Calculated properties

Hf4V3Fe3W2 (space group R-3m) by BEEF-vdW => net spin moment 0.3 μB per atom
cubic Laves phase Co<sub>2</sub>Nb, As<sub>Co</sub> center, 1/16 substitution by DFT-HSE06 => substitutional energy -2.9 eV
Ti4Pd (space group I4/mmm), W substituting for Ti (next to 1 Pd and 13 Ti), 1 in 20 by DFT-r2SCAN => substitutional energy -0.4 eV
FeVTi<sub>2</sub> (space group No. 123), Ta<sub>V</sub> center, 1/8 substitution by DFT-r2SCAN => substitutional energy 0.0 eV